Calculated properties

* freestanding (001)-oriented tetragonal HfO2 (P42/nmc) thin film with a thickness of 6 cation layers, hkl in the 3.6 × 3.6 × 5.2 Å cell setting, 3 H2O/25 Å² adsorbed on each face: LDA on r²SCAN+rVV10 geometries (remark: not checked against measurements; the film left that phase as it relaxed, and what it became depends on the search; some molecules are loosely bound and turn easily; sensitive to the arrangement of H) absolute vacuum-level difference between the two surfaces 0.04 eV
* clean (0001) face of Al2O3 in the alpha phase, surface Al atom (bonded to 3 O, and to S of the adsorbate; 0.3 Å above the adsorbate-free surface's top heavy atom) beside intact adsorbed MeSH, 0.73 nm⁻² coverage: PBEsol ΔSCF on r²SCAN+rVV10 geometries (remark: its lab check passed, but had no case like this) Al 2p3/2 BE shift from the substrate signal -0.17 eV
* clean (001) surface of C54-TiSi2, reaction MoO2Cl2 → MoO2Cl* + Cl* at a full inhibitor layer of pyridine (bound by pyridine → C5H4N* + H*; 3.8 per nm²), less one molecule per cell,, 1.57 nm² slab cell, gas phase at 10 Pa: transition-state theory on r²SCAN+rVV10 (remark: not checked against measurements; from a constrained structure, not a true saddle; other bonds change too; the slab has a lower form; with estimated vibrations) log10(k_rev/s⁻¹) at 400 °C 11.6
* α-cristobalite SiO2(101) with 4.9 single silanols per nm², C atom (in C9H17HfN2; bonded to 3 H and N; one of 4 alike) of the adsorbed product of the step O-H* + HfCp(NMe2)3 → O-Hf(C5H5)(NMe2)2* + HNMe2, coverage 0.61 per nm²: r²SCAN+rVV10 (remark: the product may have lower forms) min. C-H bond distance 1.09 Å, largest bond length d(C–H) 1.10 Å, bond length d(C-N) 1.44 Å, vertical distance above the highest heavy atom of the adsorbate-free surface 3.0 Å
* decomposition of surface-bound PH3 to surface-bound PH2 and hydrogen adatom on Rh(111): harmonic transition-state theory on RPBE//rev-vdW-DF2 (remark: the saddle is mainly another motion than the bond's breaking) decadic logarithm of the forward rate coefficient in s⁻¹ at 200 °C 10.4, decadic logarithm of the forward rate coefficient in s⁻¹ at 300 °C 10.7, decadic logarithm of the forward rate coefficient in s⁻¹ at 400 °C 10.9, log10 of the reverse rate constant in s⁻¹ at 300 °C, per site at unit coverages 5.2, log10 of the reactive sticking probability at 300 °C 0.0
* gaseous GeMe3(CH2tBu), name: trimethyl(neopentyl)germane: r²SCAN-D4//ωB97X-D3(BJ) (remark: not checked against measurements) first vertical ionization energy 9.00 eV, adiabatic ionization potential 8.16 eV
* SiBr adsorbed on the Si-terminated (10-11) surface of hexagonal MoSi2: optB88-vdW//rev-vdW-DF2 (remark: the same calculation in rev-vdW-DF2 missed its lab check) formation energy taking SiH4(g), HBr(g) and H2(g) as reference states -1.67 eV
* orthorhombic Pca2_1 Hf0.5Zr0.5O2 with Al and Sc on 3.12% and 3.12% of the cation sites and compensating V_O on 1.56% of the O sites, stress-free, one Hf15Zr15AlScO63 SQS, monodomain, 1 = long axis, 3 = polarization direction with fluorite as the nonpolar reference: r2SCAN (remark: not checked against measurements) elastic stiffness constant C11 326 GPa, elastic stiffness constant C22 389 GPa, elastic stiffness constant C33 392 GPa, elastic stiffness constant C23 127 GPa, elastic stiffness constant C13 95 GPa, elastic stiffness constant C12 126 GPa
* amorphous InGaZnO4 surface with OH at an areal density of 6.9 nm⁻², surface O atom (bonded to In, and to Ta of the adsorbate; accepting an H bond from O; 0.1 Å above the adsorbate-free surface's top heavy atom) beside intact adsorbed TaCl5, 0.86 nm⁻² coverage: r²SCAN on r²SCAN+rVV10 geometries (remark: one small patch, and a learned potential made the glass; the surface is metastable, as it has a lower form; at best metastable, as a reacted form is lower; a bond of the surface opens) Bader effective charge of oxygen in the ground state -1.13 e, final-state Bader charge of O, including the core-hole charge -0.72 e
* loss of one Cl atom from adsorbed SiClI3 to the surface, forming SiI3* and Cl*, on Si-terminated WSi2(112) in the tetragonal phase: RPBE//rev-vdW-DF2 transition-state level on the energy profile, with the gas-phase reactant as zero 0.48 eV
* Pca21-phase HfO2 with Zr on 50% of cation sites, the Zr dopants taking adjacent cation planes normal to the polar phase's c axis in succession, polarization flipped uniformly in a stress-free Hf16Zr16O64 cell, Pbcm route with oxygen moving to the other side of the cation planes: r2SCAN (remark: the same calculation in r2SCAN+rVV10 missed its lab check; real films switch at far lower fields) theoretical intrinsic coercivity from the steepest slope of the polarization-reversal path, forward 16.5 MV/cm, Ec,int from the path's maximum slope, backward direction 16.5 MV/cm
* neutral Cr atom interacting with a neutral Xe atom in vacuum, lowest-energy electronic state found: scalar-relativistic r²SCAN HOMO energy at 1.3 Å -3.73 eV, HOMO energy at 1.4 Å -3.97 eV, HOMO energy at 1.5 Å -3.79 eV, HOMO energy at 1.6 Å -3.56 eV, HOMO energy at 1.8 Å -3.27 eV, HOMO energy at 2 Å -3.00 eV
* interstitial Sb solute atom in hydrogenated amorphous silicon carbonitride SiCN:H (39% H), charge state q = +3, electron chemical potential at midgap, average over the cells' most stable sites: HSE06 on r²SCAN geometries (remark: not checked against measurements; the glass is a bond-switching model; the glass settled further in some cells) incorporation energy relative to an isolated Sb atom 4.38 eV
* amorphous In-Ga-Zn oxide (In:Ga:Zn = 2:1:3), O atom (bonded to 1 Ga and 3 Zn; 3.09 Å from the defect) at an O vacancy (charge 0; the missing O was bonded to 2 In, 1 Ga and 1 Zn; nearest metals Ga at 1.7 Å, In at 2.1 Å, In at 2.4 Å, Zn at 2.7 Å and Zn at 2.9 Å): LAK on r²SCAN geometries (remark: such values missed their lab check; a learned potential made the glass; it may ionize in a larger cell) oxygen-17 quadrupolar coupling C_Q 1.65 MHz
* Ru(0001)-(2×2) with 0.25 ML of O in hcp sites, As atom (bonded to 3 Ru of the surface) of reacted AsH3 (split into As (on Ru) and 3 × H (on Ru)), 0.99 nm⁻² coverage: r²SCAN ΔSCF on r²SCAN+rVV10 geometries (remark: not checked against measurements; other products may be lower) As 3d5/2 CLS relative to As coordinated to 3 H in an isolated AsH3 molecule, with the pre-adsorption surface work function added -3.45 eV, initial-state contribution to ΔCEBE(As 3d5/2) w.r.t. As bonded to 3 H in an isolated AsH3 molecule, with the work function φ of the adsorbate-free slab added 0.90 eV, core-hole relaxation component of the arsenic 3d5/2 binding energy shift relative to As bonded to 3 H in an isolated AsH3 molecule, vacuum-aligned by adding the work function of the adsorbate-free slab -4.35 eV
* Sb in place of one Cu atom 1.2 Å below the Cu(110) surface, Sb relaxes off the site: r²SCAN+rVV10 on rescaled rev-vdW-DF2 geometries (remark: the same calculation in rev-vdW-DF2 missed its lab check on pure metals) ΔE_sub (Sb from SbH3(g) − 3/2 H2(g), Cu to Cu(s)) -1.90 eV, segregation energy ΔE_seg referenced to a like site 3.7 Å beneath the surface (negative values favour this site) -1.29 eV
* Br⁻ production by DEA to gas-phase CH2BrI with CH2I as the neutral fragment: CCSD(T)//ωB97X-D3(BJ) (remark: not checked against measurements) thermodynamic threshold energy at 0 K -0.56 eV
* gas-phase dissociative electron attachment e⁻ + Al(NMe3) → Al⁻ + NMe3: PBE0-D3(BJ)//ωB97X-D3(BJ) (remark: not checked against measurements) thermodynamic threshold energy at 0 K 0.21 eV
* neutral Cl atom interacting with a neutral Zn atom in vacuum, lowest state found, head-on (180° c.m. scattering), c.m. energies: scalar-relativistic ωB97M-V (remark: not checked against measurements) classical turning point at 1 eV 1.659 Å, classical turning point at 3 eV 1.575 Å, classical turning point at 10 eV 1.408 Å, classical turning point at 30 eV 1.194 Å, classical turning point at 100 eV 0.921 Å, classical turning point at 300 eV 0.701 Å
* intermediate in the gas-phase formation of RhH(CO)2 and AlH2Cl from RhCl(CO)2 and AlH3 via ligand exchange, spin multiplicity 1, containing both the breaking and the forming bonds: ωB97M-V//ωB97X-D3(BJ) (remark: not checked against measurements) ΔH_298 with respect to the isolated reactants -243.1 kJ/mol
* vacant O site in amorphous In–Ga oxide (In:Ga = 2:1), model 7 (180 atoms/cell), Fermi level at EC, reservoir ½O2: HISS (remark: a learned potential made the glass; not checked against measurements; corrected for the glass's own relaxation) ΔEf(min) + ΔEm(long-range) for charge state +2 3.70 eV
* Rh2CaSi2 (space group I4/mmm), structure optimized with r2SCAN: HSE06 average Fermi velocity 8.48 ×10⁵ m/s
* anatase TiO2 with 1 Be for Ti and 1 interstitial Be in 8 formula units, lowest arrangement found, stress-free, space group P1, the ideal anatase cell's axes a ≤ b, single domain at 0 K and fixed strain: r²SCAN+rVV10 with PBEsol's Born charges and ε∞ (remark: this method missed its lab check; the cell is polar, so this may be a frozen ferroelectric's response) large-signal εr (E ∥ b, ±1 MV/cm) 54.9, change in b-axis polarization from 0 to 1 MV/cm, for the stiffer sign of the field 4.54 μC/cm2, charged energy density for a b-axis field of 1 MV/cm with the dielectrically stiffer polarity 2.23 J/cm³, induced polarisation along the b axis at 1 MV/cm (softer polarity) 5.00 μC/cm2, energy storage density at 1 MV/cm along b, in the softer direction 2.55 J/cm³
* gas-phase reaction SiH2I2 + H2O → SiHI2(OH) + H2: PBE0-D3(BJ) absolute wavenumber of the transition state's imaginary normal mode 1380 cm^-1, dTS(O-H), breaking bond 1.139 Å, dTS(Si-H), breaking bond 1.699 Å, TS H-H distance (new bond) 1.135 Å, Si-O distance of the forming bond at the TS 1.803 Å
* gaseous SeOCl2, name: dichlorooxoselenium: ωB97M-V without VV10//ωB97X-D3(BJ) dipole moment μ 2.39 D
* R3m InGaZnO4 with Be substituted for 6.25% of the Zn atoms (7.7×10²⁰ cm⁻³), crystal with separate Ga and Zn layers, neutral dopants in a periodic supercell, undoped r2SCAN lattice parameters, without SOC: TASK on r²SCAN geometries (remark: the same calculation in HSE06 missed its lab check) calculated bandgap shift upon doping, measured between the host-like band edges 0.035 eV
* SiH3SiH2 on Si-terminated CoSi2(111): rev-vdW-DF2 (remark: a bond is so stretched that an adsorbate may be little more than its pieces) net adsorbate charge (Bader partitioning of the electron density) -0.15 e, ΔΦ (after minus before adsorption) at one adsorbate per 1.12 nm² -0.26 eV, highest harmonic wavenumber of the adsorbate 2130 cm^-1
* elementary step Si2H6* + Br* → SiH3SiH2* + HBr* on TiSi(210) with Si termination (b < c < a setting): RPBE//rev-vdW-DF2 (remark: not checked against measurements; an adsorbate has partly split) ΔrE for separately adsorbed species 0.93 eV
* a-In–Ga–Zn–O with cation ratio In:Ga:Zn = 2:1:1, O atom (bonded to 2 In and 2 Zn at 1.93 to 2.33 Å), quenched structure 1, no defects: r2SCAN (remark: such values missed their lab check; a learned potential made the glass; the sign means little, as η is near 1) oxygen-17 quadrupolar coupling C_Q 2.19 MHz, ηQ 0.90
* the gas-phase reaction SnCl3(NHtBu) → SnCl3(NH2) + Me2C=CH2: r²SCAN-D4//PBE0-D3(BJ) (remark: not checked against measurements) one-step enthalpy of the transition state relative to the reactants at 298 K 235.9 kJ/mol
* beta-Si3N4 (space group P6_3/m), pair made of O in an interstitial position and a P-on-Si substitution (O(i)–P(Si)), Cs geometry, charge q = -1: PBEsol at r²SCAN's lattice O–P bond length at the defect 1.503 Å
* cubic InP (space group F-43m), Ge in an interstitial position (Ge(i)), most stable configuration on the diffusion path: PBEsol (remark: the same calculation in r2SCAN missed its lab check) elastic dipole P at charge +2, Fermi level at the valence band maximum, with Pij = P δij (positive for expansion of the host) 10.3 eV